Computed values

Crystal, Space group, System, measured, Functional, Cohesive energy [eV per atom]
CdI2-type vanadium(II) chloride, -, -, cohesive energy 3.98 eV per atom (heats of formation), DFT-r2SCAN, 4.12
K3B6O10Br, R3m, -, -, DFT-r2SCAN, 5.98
rock-salt calcium sulfide, Fm-3m, r2SCAN-optimized structure, cohesive energy 219.1 kcal/mol (rock salt), RPA, 4.60
Ta₂NiS₅ (tantalum nickel sulfide), Cmcm, -, -, r²SCAN+rVV10, 5.69
CeOs4P12, Im-3, -, -, DFT-r2SCAN, 5.25
SrIn₂As₂, P6₃/mmc, -, -, DFT-r2SCAN, 3.27
modified-fluorite ruthenium dioxide, -, -, RuO2 (P42/mnm): cohesive energy 5.02 eV per atom (heats of formation), DFT-r2SCAN, 5.10
Pb₃Bi(PO₄)₃, Cc, -, -, DFT-r2SCAN, 4.97
Ag₃CuS₂, I4₁/amd, -, -, r²SCAN+rVV10, 3.42
rutile MgF2, P42/mnm, on the r2SCAN structure, "cohesive energy 1471 kJ/mol (atomization energy of the solid, per formula unit)", AFQMC, 4.99
Fe3C-type Pd₃Si, -, r2SCAN-optimized structure, -, RPA, 4.37
vulcanite CuTe, Pmmn, -, "cohesive energy 578 kJ/mol, or 3 eV per atom (heats of formation)", r²SCAN+rVV10, 3.39
LiBa₄Ga₅Se₁₂, P-42₁c, -, -, r²SCAN+rVV10, 4.08
LaNi₁₂B₆, Cmc2₁, -, -, r²SCAN+rVV10, 5.72
Heusler Ni₂TiIn, -, r2SCAN-optimized structure, -, RPA, 4.26
kagome iron germanide, -, r2SCAN-optimized structure, -, RPA, 4.08
Pt₂Si (diplatinum silicide), I4/mmm, -, -, r²SCAN+rVV10, 6.44
CoGa2O4, Imma, -, -, DFT-r2SCAN, 4.90
B20 osmium monosilicide, -, -, -, DFT-r2SCAN, 6.77
Pb₂O₃ (lead sesquioxide), P2₁/c, -, -, r²SCAN+rVV10, 4.10
BiCdO₂Cl, P2₁/m, -, -, DFT-r2SCAN, 3.42
sperrylite (platinum diarsenide), -, -, -, DFT-r2SCAN, 4.38
In(OH)₃ (indium hydroxide), R-3, -, -, DFT-r2SCAN, 3.93
beta-gallium(III) selenide, -, -, Ga2Se3 (phase not stated): cohesive energy 3.37 eV per atom (heats of formation), DFT-r2SCAN, 3.35
InI (indium(I) iodide), Cmcm, r2SCAN+rVV10 optimized structure, cohesive energy 2.35 eV per atom, diffusion Monte Carlo, 2.45
orthorhombic silicon phosphide, -, r2SCAN+rVV10 optimized structure, -, diffusion Monte Carlo, 4.14
γ'-MoC, P63/mmc, -, -, DFT-r2SCAN, 6.55
Pb₇O₄(BO₃)Br₃, C2/c, -, -, DFT-r2SCAN, 4.23
Rh2Si, Pnma, -, -, r²SCAN+rVV10, 6.24
beta-dimolybdenum nitride, -, -, -, DFT-r2SCAN, 5.67
Ca4LaO(BO3)3, Cm, -, -, r²SCAN+rVV10, 6.62
EuSe₂ (europium diselenide), I4/mcm, -, -, r²SCAN+rVV10, 4.19